DFT results

According to r²SCAN+D3(BJ)-ATM, O6 Se1 Te1 in #148 has a cell volume per atom of 10.4 Å³ per atom.
At the PBEsol level, Ca3SeTe2 in P-3m1 shows a directional harmonic mean hole mass ⟨1/mh*⟩⁻¹ of 0.330 m₀, a Voigt–Reuss–Hill shear modulus of 28.12 GPa, a modulus of elasticity (Hill average) of 69.53 GPa, a stiffness matrix element C11 of 78.85 GPa and a stiffness matrix element C12 of 22.98 GPa.
At the PBEsol level, SrBe2As2 in I4/mmm shows a directional harmonic mean hole mass ⟨1/mh*⟩⁻¹ of 0.159 m₀.
According to PBEsol, Mg1 Se1 in #136 has a lowest zone-centre optic mode frequency (negative when imaginary) of 22.35 cm-1, a mean phonon thermal conductivity κph at a temperature of 300 K of 6.540 W/mK, a κL (⊥ c, 300 K) of 5.954 W/mK, a lattice thermal conductivity in the c direction at 300 K of 7.710 W/mK and an average lattice thermal conductivity of the isotopically pure crystal at 300 K of 6.752 W/mK.
At the GAM level, Mn1 Na1 O2 in #13 (remark: doubtful: it includes the strain energy of another functional's geometry) shows an E_f of -1.50 eV per atom.
According to WC, Ga2 Ge2 In2 Se1 Te5 in #38 has a density of electronic states g(E) within roughly 0.4 eV on either side of the Fermi level of 0.367 states/eV per atom.
According to HSE06, As1 Cd1 Li1 in #186 has a theoretical Eg (direct) of 0.470 eV.
At the PET-OMat-S+D3(BJ) (machine-learned potential) level, P2S3 in Pnma shows a bulk modulus B0 of 23 GPa.